{"compound": "α-As₂Te₃", "system": "tin substituting for arsenic (Sn_As), Wyckoff position 4i, 6-fold coordinated by Te, average bond length 2.87 Å", "method": "r2SCAN+rVV10", "unpaired electron count at charge +1": 0.0, "unpaired electron count at charge 0": 1, "unpaired electron count at charge -1": 0.0, "μ_Sn in the PAW sphere at defect charge state q = 0 [μ_B]": 0.09}
{"compound": "anatase TiO2 with 1 Lu for Ti and 1 Ta for Ti in 8 formula units", "system": "lowest arrangement found, stress-free, space group P2", "method": "r2SCAN+rVV10", "remark": "not checked against measurements; its symmetry isn't settled", "average bond length dav of Ti [angstrom]": 1.955, "shortest Ti–ligand distance [angstrom]": 1.862, "effective co-ordination number of titanium": 5.9, "maximum Ti displacement from the ideal position [angstrom]": 0.15, "average bond length dav of Lu [angstrom]": 2.119, "shortest Lu–ligand distance [angstrom]": 2.082}
{"compound": "clean (110)-oriented RuAl surface", "system": "N atom (bonded to 2 C and Ta, and to Ru of the surface; one of 2 alike) of intact adsorbed Ta(NMe2)5, adsorbed at an areal density of 1.00/nm²", "method": "r2SCAN+rVV10", "remark": "at best metastable, as a reacted form is lower", "nitrogen–carbon bond length [angstrom]": 1.47, "nitrogen–tantalum bond length [angstrom]": 2.24, "r(N_ads–Ru_surf) [angstrom]": 2.19, "height z (z = 0 at the top heavy atom of the adsorbate-free surface) [angstrom]": 2.4}
{"compound": "amorphous SiO₂ with a surface OH concentration of 4.1 × 10¹⁴ cm⁻²", "system": "etch step (*O)3Si(OH) + HF(g) + HF(g) → (*O)2SiF(OH) + *OH + HF(g) (HF breaking the Si-O back bond, with a second HF as the proton's relay), initial Si site coordination: 4 O at 1.59/1.61/1.64/1.65 Å, A_cell = 1.45 nm²", "method": "ωB97M-V//r2SCAN+rVV10 with a CCSD(T) cluster correction", "remark": "r2SCAN+rVV10 missed its lab check on barriers; one patch of a glass that a learned potential made; one site of one small amorphous model; the saddle covers only part of the step; the surface is metastable, as it has a lower form", "activation energy Ea, referenced to the adsorbed state [eV]": 1.27, "energy of the transition state relative to the isolated reactants [eV]": 0.18, "reverse barrier height referenced to the adsorbed products [eV]": 0.59}
{"compound": "regular network Hf-O bond near the interface of a-InGa₃Zn₂O₈ with an a-HfO₂ overlayer", "system": "1.6 Å into the amorphous HfO2 from interface 2, total charge 0, reaction: Hf-O + H2 → Hf-H + H-O", "method": "RPBE", "remark": "one path at one site in one model; not checked against measurements", "activation energy of the forward reaction [eV]": 0.87, "energy of the transition state relative to the final state [eV]": 0.29, "EFS − EIS [eV]": 0.58}
{"compound": "amorphous InGaZnO₄ with a low mass density of 4.75 g cm⁻³", "system": "In atom (bonded to 6 O; to 5 O without the defect; 3.86 Å from the defect) at an O vacancy (charge 0; the missing O was bonded to 1 In and 3 Zn; nearest metals Zn at 1.6 Å, In at 1.6 Å, Zn at 2.3 Å, Zn at 3.0 Å and Zn at 3.1 Å)", "method": "LAK on r2SCAN geometries", "remark": "such values missed their lab check, which had only other elements; a learned potential made the glass; includes a lasting rearrangement of the glass", "nuclear quadrupole interaction constant C_Q(¹¹⁵In) [MHz]": 283}
{"compound": "4-layer stack of H-MoTe2 in AbA CaC AbA BaB stacking", "system": "atomic planes listed from the bottom, A/B/C for anions and a/b/c for cations", "method": "DFT-LDA", "remark": "not checked against measurements", "perpendicular separation of neighbouring atomic planes across the gap between layers 1 and 2 from the bottom [angstrom]": 3.338, "perpendicular separation of neighbouring atomic planes across the gap between layers 2 and 3 from the bottom [angstrom]": 3.345, "perpendicular separation of neighbouring atomic planes across the gap between layers 3 and 4 from the bottom [angstrom]": 3.283}
{"compound": "MgO", "system": "carbon substituting for oxygen (C_O), charge -1, spin 1/2, about D3d symmetry, nucleus: O with 6 Mg at 2.04 to 2.14 Å, 3.07 Å from the atom with the most spin, mean of 6 alike", "method": "HSE06 hybrid DFT", "principal component of A(¹⁷O) with the smallest absolute value [MHz]": 2.81, "¹⁷O A-tensor eigenvalue of intermediate magnitude [MHz]": 2.87, "¹⁷O principal hyperfine coupling constant (largest in magnitude) [MHz]": 3.06, "core correction A1c to the ¹⁷O Fermi-contact hyperfine coupling [MHz]": -0.13}
{"compound": "β-Ga₂O₃", "system": "hafnium substituting for gallium (Hf_Ga), Wyckoff position 4i, 6-fold coordinated by O, average bond length 2.00 Å", "method": "DD-RSH-CAM", "remark": "a further charge may be stable; this method missed its lab check", "upper limit of the stable charge-state range [e]": 1, "q_min (lowest stable charge state) [e]": 0.00}
{"compound": "bare TiN(100)", "system": "reaction MoCl5 → MoCl4* + Cl* at a full inhibitor layer of butanethiol (bound by BuSH → C4H9S* + ½ H2; 5.6 per nm²), less one molecule per cell,, 1.78 nm² cell, gas at 10 Pa", "method": "transition-state theory on r2SCAN+rVV10", "remark": "not checked against measurements; from a constrained structure, not a true saddle; other bonds change too; the adsorbed precursor is ionized, so this holds only at about one per cell; the inhibitors move aside, over an unknown barrier; the reference layer relaxed to a lower form; the top may be a constrained point on the way into the layer; with estimated vibrations", "log10 of the prefactor of the reaction from the adsorbed state in s⁻¹ at 400 °C": 12.2, "log10 of the first-order rate constant for reaction of the adsorbed species, in s⁻¹, at 400 °C": 2.7}
{"compound": "gas-phase DEA reaction HfFCl + e⁻ → HfCl⁻ + F", "method": "PBE0-D3(BJ)//ωB97X-D3(BJ)", "remark": "not checked against measurements", "minimum energy thermochemically required for the reaction at 0 K [eV]": 6.24}
{"compound": "cuprite Cu₂O", "system": "gold substituting for copper (Au_Cu)", "method": "DD-RSH-CAM", "remark": "a further charge may be stable", "only stable charge state [e]": 0.00}
{"compound": "HfZrO4", "space_group": "Pc", "system": "La on Zr's site, polar orthorhombic phase, Hf and Zr in alternate (001) planes, charge +2, spin 3/2, about C1 symmetry, nucleus: O with 1 O at 2.09 Å, 2 Zr at 2.20 to 2.27 Å and 2 Hf at 2.21 to 2.32 Å, 6.37 Å from the atom with the most spin", "method": "DD-PBE0 on HSE06 geometries", "remark": "a lower, rearranged state exists; the ground state is unsure; the defect's images may have set the spin's place", "¹⁷O isotropic hyperfine coupling constant [MHz]": -21.8, "¹⁷O anisotropic HFCC A_aniso (A∥ = A_iso + 2A_aniso) [MHz]": -21.4, "¹⁷O CQ [MHz]": -6.30, "Voronoi spin population of the atom [electrons]": 0.393}
{"compound": "the aqueous cleavage of the P-O bond of PO(OH)2-OSi(OH)3 (a cluster model of phosphosilicate glass) by water", "system": "3 further explicit waters, in pure water, a second alternative to the lowest path found, dissociative path", "method": "ωB97M-V/SMD//B3LYP-D4", "remark": "this method missed its lab check; rough, as a constrained structure stands in for a saddle", "ΔG‡(25 °C, largest rise from reactants or any earlier minimum) [kJ mol⁻¹]": 158.9}
{"compound": "CaAl₂", "space_group": "No. 227", "system": "aluminum vacancy (V_Al)", "method": "PBEsol + defect scattering theory", "remark": "not checked against measurements", "residual resistivity per atomic percent in the dilute limit [μΩ cm per at.%]": 15.8}
{"compound": "a shorted capacitor of tetragonal (P4mm) BaTiO3 (001) between SrO-ended SrRuO3(001) electrodes", "system": "17 cation planes thick, ending in TiO2, at -2% biaxial strain, cubic perovskite SrRuO3 strained to fit the film, abrupt single-domain model", "method": "r2SCAN+rVV10", "remark": "the same calculation in HSE06 missed its lab check; sensitive to spin; a band edge is near the Fermi level in r2SCAN+rVV10, so carriers may spill into the film", "Φn (P pointing away from the interface) [eV]": 1.38, "electron barrier height for polarization directed toward the interface [eV]": 0.14, "hole Schottky barrier height with polarization pointing away from the interface [eV]": 0.88, "depth of the valence-band maximum below the electrode Fermi level (P toward the interface) [eV]": 2.12}
{"compound": "bare Cu(111)", "system": "isopropoxodimethylaluminium adsorbed on a full inhibitor layer of acetylacetone (enol) (bound by Hacac → C5H7O2* + ½ H2; 2.7 per nm²), 1.48 nm² cell, gas at 10 Pa", "method": "transition-state theory on optB88-vdW//r2SCAN+rVV10", "remark": "not checked against measurements; the inhibitors move aside, over an unknown barrier; with estimated vibrations", "log₁₀ of the equilibrium fractional surface coverage of the undissociated molecule at 250 °C, reactions excluded": -0.3}
{"compound": "reaction Hf(N(CH3)2)* → Hf* + N(CH3)2* on Si-terminated HfSi(210) (axes b < c < a)", "method": "harmonic transition-state theory on rev-vdW-DF2", "remark": "this method missed its lab check on barriers", "log10(k1/s⁻¹), forward step, T = 200 °C": -3.1, "log10(k1/s⁻¹), forward step, T = 300 °C": -0.2, "log10(k1/s⁻¹), forward step, T = 400 °C": 1.8, "lg(k_rev/s⁻¹) at 300 °C, site-normalised, unit coverages": 8.0}
{"compound": "gaseous CoF(OH)", "system": "name: fluoro(hydroxo)cobalt", "method": "ωB97X-D3(BJ)", "harmonic frequency 1 of 6 (lowest to highest) [cm-1]": 133, "harmonic frequency 2 of 6 (lowest to highest) [cm-1]": 160, "harmonic frequency 3 of 6 (lowest to highest) [cm-1]": 592, "harmonic frequency 4 of 6 (lowest to highest) [cm-1]": 617, "harmonic frequency 5 of 6 (lowest to highest) [cm-1]": 761, "harmonic frequency 6 of 6 (lowest to highest) [cm-1]": 3931}
{"compound": "pristine CoSi₂(111) terminated by a complete Si–Co–Si triple layer", "system": "C atom (bonded to 3 H and C) of intact adsorbed BuSH, adsorbed at an areal density of 0.91/nm²", "method": "RPBE ΔSCF on r2SCAN+rVV10 geometries", "remark": "its lab check passed, but had no case like this; the hole is probably overscreened in this small cell", "C 1s binding energy (referenced to the Fermi level, calibrated to one measured line) [eV]": 284.96}
{"compound": "reaction Ru(Cp)* → Ru* + (Cp)* on Ru(10-11)", "method": "optB88-vdW//rev-vdW-DF2", "remark": "the same calculation in rev-vdW-DF2 missed its lab check; the saddle has no imaginary mode on a rigid slab; the barrier may be too low, as DFT didn't follow the whole path; DFT didn't follow the whole path", "ETS − EIS, with the adsorbed reactant as initial state [eV]": 0.83}
{"compound": "monoclinic ZrO₂", "system": "carbon interstitial defect (Cᵢ), charge +3, spin 1/2, about C1 symmetry, nucleus: Zr with 7 O at 2.03 to 2.25 Å and 1 C at 2.65 Å, 2.65 Å from the atom with the most spin", "method": "DD-PBE0 on HSE06 geometries", "remark": "this charge is never the stable one; the isotropic part is numerically unsure by about 3 MHz; the isotropic part lacks core polarization", "isotropic ⁹¹Zr HFCC [MHz]": -9.94}
{"compound": "the reaction cyclo[CH2CH2CH2CH2CH2CH2CHCH]* → cyclo[CH2CH2CH2CHCH2CH2CHCH]* + H* on Al/Ir-terminated IrAl(110)", "method": "optB88-vdW//rev-vdW-DF2", "remark": "the same calculation in rev-vdW-DF2 missed its lab check", "ETS − EIS, with the adsorbed reactant as initial state [eV]": 1.35, "TS energy vs. gas-phase reactant [eV]": -0.21}
{"compound": "Co", "space_group": "P63/mmc", "system": "free-standing 1.19 nm thick (0001) film, 6 atomic layers, 300 K, current along [1-100]", "method": "DFT (PBEsol)", "remark": "not checked against measurements; a lower magnetic state may have been missed", "ballistic-limit G/W (chemical potential shift Δμ = -0.2 eV) [G₀/nm]": 15.7, "ballistic-limit G/W (chemical potential shift Δμ = -0.1 eV) [G₀/nm]": 16.6, "ballistic-limit G/W (chemical potential shift Δμ = +0.1 eV) [G₀/nm]": 19.2, "ballistic-limit G/W (chemical potential shift Δμ = +0.2 eV) [G₀/nm]": 20.0}
{"compound": "α-AlF₃(011̄2) with an added AlF₃ monomer", "system": "reaction Al* + 3 F* + 3 Sn(acac)2(g) → Al(acac)3(g) + 3 SnF(acac)(g) at the added Al atom (originally bonded to 5 F), 1.92 nm² surface cell", "method": "RPBE//r2SCAN+rVV10", "remark": "r2SCAN+rVV10 missed its lab check on which materials etch", "ΔE_rxn per atom removed (overall reaction) [eV]": -0.09}
{"compound": "gas-phase ligand exchange Ti(N(CH3)2)4 + SiH2Cl2 → Ti(N(CH3)2)3Cl + SiH2ClN(CH3)2", "method": "transition-state theory with Eckart tunneling on PBE0-D3(BJ)//ωB97X-D3(BJ)", "remark": "not checked against measurements; overstated, as the saddle lies below the reactants", "log10 of the high-pressure-limit rate constant (cm³ molecule⁻¹ s⁻¹) at 100 °C": -17.6, "log10 of the high-pressure-limit rate constant (cm³ molecule⁻¹ s⁻¹) at 200 °C": -17.4, "log10 of the high-pressure-limit rate constant (cm³ molecule⁻¹ s⁻¹) at 300 °C": -17.3, "log10 of the high-pressure-limit rate constant (cm³ molecule⁻¹ s⁻¹) at 400 °C": -17.1}
{"compound": "the Σ9 (221)[1-10] symmetric tilt grain boundary in bcc Ta", "method": "LAK + Landauer transport", "remark": "the same calculation in r2SCAN missed its lab check", "specific resistance (resistance × area) [fΩ m²]": 1.18, "average reflection probability R [%]": 65.9, "conductance per area from the Landauer formula [×10¹⁵ S/m²]": 0.5575}
{"compound": "ZnTe", "space_group": "No. 216", "system": "Li interstitial at the (111) intrinsic stacking fault, defect charge of +1", "method": "r2SCAN meta-GGA", "Bader charge on Li at the most stable fault site [e]": 0.90, "dNN(Li), lowest-energy fault site [angstrom]": 2.857, "QTAIM charge of Li at a site remote from the fault [e]": 0.89, "shortest bond length of Li in the bulk-like region away from the fault [angstrom]": 2.779}
{"compound": "benzotriazole adsorbed on hydroxylated anatase TiO2(001), with 4.7 terminal OH per nm²", "system": "undissociated, 0.78 molecules/nm²", "method": "r2SCAN+rVV10", "remark": "the real surface's reconstruction is left out", "length of the shortest adsorbate-to-surface N-Ti bond [angstrom]": 2.35, "largest N-N bond length change, adsorbed minus free molecule [angstrom]": -0.016}
{"compound": "O-vacancy defect in a-In-Ga-Zn-O of metal composition In:Ga:Zn = 3:1:1 (atomic)", "system": "168-atom supercell, sample 1, EF at the CBM, referenced to ½O₂", "method": "DD-PBE0", "remark": "a learned potential made the glass; not checked against measurements", "defect formation energy at the lowest-energy site, q = +2 [eV]": 2.34, "defect formation energy at the lowest-energy site, q = 0 [eV]": 2.55}
{"compound": "zinc-blende GeSi", "space_group": "No. 216", "system": "zirconium substituting for silicon (Zr_Si), ordered host, charge-neutral defect with zirconium relaxed off-center, defect density 1E20/cm³", "method": "PBEsol (partly with r2SCAN force constants) + T-matrix and Boltzmann transport", "remark": "the same calculation in r2SCAN missed its lab check; from a small supercell, whose images affect the defect strongly; the real, disordered material conducts heat much less well", "phonon heat conductivity at a temperature of 200 K [W/m·K]": 45.4, "phonon heat conductivity at a temperature of 400 K [W/m·K]": 26.7, "phonon heat conductivity at a temperature of 600 K [W/m·K]": 20.1}
{"compound": "α-Al₂O₃", "system": "defect pair of fluorine substituting for oxygen and fluorine substituting for oxygen (F_O–F_O), charge -2, atom: Al with 3 O at 1.94 to 2.15 Å, 1.2 Å from the defect", "method": "PBEsol ΔSCF on r2SCAN geometries", "remark": "such values missed their lab check, which had only other elements", "binding-energy shift of the Al 2p photoemission peak from its position in the defect-free material [eV]": -1.99}